Computed values

## arsenic trisulfide, atomically thin sheet
GGA-PBEsol results
electron affinity χ: 3.45 eV

## HZO (space group P21/m), (0 1 0) surface plane, 5.4 Å film
GGA-PBEsol results
electron affinity χ: 2.33 eV

## Pt2Sn2S3Se5, atomically thin sheet
HSE03 results
remark: doubtful
electron affinity χ: 4.39 eV

## magnesium telluride, thin (10-10)-oriented layer, about 12 Å thick
LAK results
electron affinity χ: 2.96 eV

## orthorhombic zinc germanium nitride, (1 0 0) surface plane, 10.9 Å film
GGA-PBEsol results
electron affinity χ: 4.42 eV

## YLuCl6 (space group C2), sheet, 1 layer
PBE+D3(BJ) results
electron affinity χ: 3.22 eV

## NaHFCl (space group R3m), (11-20) surface plane, 4.1 Å film
GGA-PBE results
electron affinity χ: 2.17 eV

## 4H-SnS2 (space group P63mc), sheet, 2 layers
LDA results
electron affinity χ: 5.61 eV
measured: SnS2 (P-3m1): electron affinity 4.2 eV

## Sb2SeTe2 (space group R3m), atomically thin sheet, 2 layers
PBE+D3(BJ) results
remark: doubtful
electron affinity χ: 4.90 eV

## Ge3SSeTe (space group Cm), (0 1 0) surface plane, 6.0 Å film
HSE results
electron affinity χ: 4.09 eV

## BiSbSeTe2, neutral Bi-on-Sb antisite in a sheet, 20-atom cell
GGA-PBE results
electron affinity χ: 4.51 eV

## PbMgO2 (space group P4mm), atomically thin sheet, 1 layer
HSE06@PBE results
remark: doubtful
electron affinity χ: 1.94 eV

## bismuth arsenate (space group I41/a), (0 0 1) surface plane, 5.8 Å film
BLYP results
electron affinity χ: 4.36 eV

## AlB3N4, sheet
rSCAN results
electron affinity χ: 1.27 eV

## Re3S4Cl (space group P-1), atomically thin sheet, 1 layer
GGA-PBE results
electron affinity χ: 5.14 eV

## Cd3Se2Te (space group Cmc21), (1 1 0) surface plane, 4.3 Å film
r²SCAN results
electron affinity χ: 3.48 eV

## diamond cubic silicon, (0 0 1) surface plane, 10.9 Å film, hydrogen-capped
LDA results
electron affinity χ: 3.93 eV

## wurtzite CdO (space group P63mc), (11-20) surface, 3.6 Å film
r²SCAN+rVV10 results
electron affinity χ: 4.38 eV

## TiZnAs2S8 (space group C2), atomically thin sheet, 2 layers
r²SCAN+D3(BJ) results
electron affinity χ: 5.54 eV

## GaAlN2 (space group P4/mmm), (110) surface, 12.4 Å film
PBE+D3(BJ) results
electron affinity χ: 3.40 eV

## 4H-lead iodide, atomically thin sheet, 2 layers
LDA results
electron affinity χ: 3.88 eV

## H2MnO2, atomically thin sheet
RPBE results
electron affinity χ: 1.13 eV

## Ge5STe4 (space group Cm), (0 1 0) surface plane, 8.2 Å film
LDA results
electron affinity χ: 4.21 eV

## Ti2Te3S, atomically thin sheet
HSE results
remark: doubtful
electron affinity χ: 4.81 eV